DFT results

Compound & Symmetry & Case & Method & Remark & Effective phonon frequency ħΩ for charge state +1 in the +1/0 configuration coordinate diagram [meV] & Huang–Rhys factor S for relaxation in charge state 0 from the geometry of charge state +1 & Effective phonon frequency ħΩ for charge state 0 in the +1/0 configuration coordinate diagram [meV] & Emission FWHM at 0 K for electron capture in charge state +1 [eV] \\
\hline
alpha-quartz SiO2 & P3221 & (F_{O}–H_{i}) defect complex, net magnetization 1 μB (q = +1), 0 μB (q = 0) & hybrid DFT (HSE06) & one charge is never the lowest (negative U); one vibration describes it poorly; such values missed their lab check & 46 & 81 & 47 & 0.67 \\